Computed values

- 4H-SiC (#186), cadmium substitutional on silicon (CdSi), 4H polytype, charge -1, spin 1/2, on the hexagonal site of Si, about C1 symmetry, nucleus: Si with 4 C at 1.85 to 1.89 Å, 1.85 Å from the atom with the most spin: HSE (remark: the isotropic part lacks core polarization) isotropic ²⁹Si hyperfine parameter A_iso 28.9 MHz, ²⁹Si anisotropic hyperfine parameter b (with A∥ = a + 2b) -1.04 MHz